{"formula": "Ti2CN", "sg": "R-3m", "case": "(11-20) surface, 6.0 Å film", "xc": "WC", "vacuum work function [eV]": 3.42}